A vacancy–H defect pair (V_O–H_i) in ordered Hf0.5Zr0.5O2 (Pc) (O site, CN = 2 Hf + 1 Zr, ⟨d⟩ = 2.11 Å, M = 1 μB (q = +2) and 0 μB (q = +1), metastable geometry for q = +2) was studied in DFT-HSE06 (remark: one charge is never the lowest (negative U); the pair isn't bound at some charges; the host itself traps this carrier about as well), where its ε(2+/+) − E_v equals 0.32 eV and its E_c − ε(2+/+) equals 5.29 eV.